{"compound": "NaAgBaMnV2O8", "space_group": "P3m1", "method": "DFT (r2SCAN)", "CBM effective mass [m_e]": 0.81}
{"compound": "WRhNi₂", "space_group": "#123", "method": "hybrid DFT (HSE06)", "C13 [GPa]": 253.3, "C33 [GPa]": 298.3, "C44 [GPa]": 130.1, "isotropic Poisson ratio (VRH)": 0.373, "longitudinal acoustic velocity (polycrystalline average) [km/s]": 5.335, "shear sound speed (polycrystalline) [km/s]": 2.401}
{"compound": "V₄CrCo₃", "space_group": "#123", "system": "+2% isotropic strain within the (001) plane", "method": "mBEEF", "D(E) averaged from about 0.2 eV below to about 0.2 eV above EF [states/eV per atom]": 0.652, "spin polarisation in the vicinity of the Fermi level [%]": 64.98, "maximum local spin moment [μB]": 1.418}
{"compound": "Ba₂Mg₆Si₂Ge", "space_group": "#38", "method": "HSEsol", "calculated band-gap energy [eV]": 0.0}